Formula, Symmetry, Theory, Result
Cl2Cs2K2O, I4/mmm, HSE, calculated band gap 2.53 eV
ordered Mg0.5Zn4.5Ag, R-3m, r²SCAN, shear modulus 51.4 GPa; Young's modulus 130 GPa; Poisson ratio 0.26; density 7.49 g/cm³; hydrostatic bulk modulus 91.2 GPa; universal anisotropy index 0.04
InNbRh2, P4/mmm, r²SCAN, absorption of a small sphere in water (400 to 700 nm) 13 μm²/μm³; absorption of a small sphere in water (700 to 1350 nm) 4.3 μm²/μm³
La2OTe2, Ibam, r²SCAN+rVV10 shifted to the HSE06 gap, refractive index at 589 nm (along a) 3.00; refractive index at 589 nm (along b) 3.24; refractive index at 589 nm (along c) 3.09
AgCuSr2, Amm2, r²SCAN, elastic constant (C44) 18.8 GPa; elastic constant (C55) 19.9 GPa; elastic constant (C66) 16.6 GPa
Mn2SiW, Fm-3m, r²SCAN, states at the Fermi level per eV per atom of its element (Mn 3d) 0.43; states at the Fermi level per eV per atom of its element (W 5d) 0.11; states at the Fermi level per eV per atom of its element (Si 3p) 0.009
BaCdF4, Cmc2_1, r²SCAN shifted to the HSE06 gap, refractive index at long wavelengths 1.52; electronic permittivity 2.32; refractive index at 589 nm 1.53; birefringence at long wavelengths 0.012; birefringence at 589 nm 0.013; Abbe number 75
B2Fe5Ge, I4/mcm, r²SCAN, "electrons per atom (filled shells, B 2p) 2.8; band centre from the Fermi level (filled shells, B 2p) -4.95 eV"
KNaC2, Pnma, r²SCAN, field gradient Vzz (K) -1.14 ×10²¹ V/m²; field gradient's asymmetry (K) 0.07; quadrupole coupling size (K) 1.67 MHz; highest NQR line (K) 0.834 MHz; field gradient Vzz (Na) -0.42 ×10²¹ V/m²; field gradient's asymmetry (Na) 0.23
Ge2Ir3P2, P2_1/c, r²SCAN, absorption of a small sphere in water (400 to 700 nm) 11 μm²/μm³; absorption of a small sphere in water (700 to 1350 nm) 5.1 μm²/μm³
CrFeRh, P-6m2, r²SCAN, formation energy -0.02 eV per atom
CaO6TeZr, P312, r²SCAN, electron density of states mass 0.59 m_e; effective density of conduction states at 300 K 1.1e+19 per cm³; distance to the next conduction band 2.44 eV; hole mass 7.6 m_e; hole density of states mass 21 m_e; effective density of valence states at 300 K 2.4e+21 per cm³